Simulation summary

Cd4ZnSe3S2 in C2
functional: HSE06
density: 5.156 g/cm³
mean distance to the nearest neighbour: 2.495 Å
lattice constant a: 13.24 Å
lattice constant b: 5.954 Å
lattice constant c: 9.385 Å
β of the conventional cell: 134.7 °

SrCaGe in P-62m, no. 189, (10-10) facet, slab thickness = 6.9 Å
functional: HSE06
theoretical band gap: 0.00 eV

Sr8MgIn2 in Immm, no. 71
functional: PBEsol
density of states within about 0.4 eV of the Fermi level: 0.898 states/eV per atom

NaLiTiF6 in P312, no. 149
functional: HSE06
theoretical band gap: 7.08 eV

Cd2HgSeTe2 in Cmc21, no. 36, (010) facet, slab thickness = 3.9 Å
functional: HSE06
theoretical smallest direct gap: 2.193 eV

ScPt7 in Fm-3m, no. 225, neutral V_Sc center, calculated in a cell of 32 atoms
functional: r2SCAN
density of states within about 0.4 eV of the Fermi level: 0.969 states/eV per atom

Ru8GeSi7 in P4/mmm, no. 123, neutral V_Si center (site 5 of 5), calculated in a cell of 32 atoms
functional: r2SCAN
mean outward shift of the defect site's first shell of neighbours: 0.027 Å
largest shift of a host atom: 0.101 Å

GaAl4As4Sb in I-4m2
functional: PBEsol
remark: doubtful
mean electronic relative permittivity: 11.20
long-wavelength refractive index (mean over directions): 3.347

Sr2TiPtO6 in I4/m, no. 87, (100) facet, slab thickness = 5.5 Å
functional: HSE06
ionization energy: 5.79 eV

Nb3MoWAl in Cm
functional: PET-OMat-S (machine-learned potential)
energy of formation: -0.04 eV/atom

Co3PtCu5 in Fmm2
functional: MACE-MPA-0 (machine-learned potential)
energy of formation: 0.07 eV/atom

Ta2WN3 in P-6m2, no. 187, (11-20) facet, slab thickness = 7.3 Å
functional: r2SCAN
surface energy: 2.68 J/m2

bridgmanite (MgSiO3) in Pnma, no. 62, Mo_Mg center, substituted fraction x = 1/8
functional: PBEsol+SOC
net spin moment of the cell: 1.999 μB
largest spin moment on one atom: 1.664 μB
largest orbital moment on one atom, in size: 0.019 μB

HfTaVC2 in R3m, no. 160, B_C center (next to 3 Ta and 3 V), substituted fraction x = 1/14
functional: PBEsol
density of states within about 0.4 eV of the Fermi level: 0.456 states/eV per atom

TaVO5 in P4/n, no. 85, (100) facet, slab thickness = 13.6 Å
functional: sX-LDA
theoretical band gap: 3.01 eV

CuC4N2H4Cl2, isolated sheet
functional: r2SCAN+D3(BJ)-ATM
electron affinity: 4.62 eV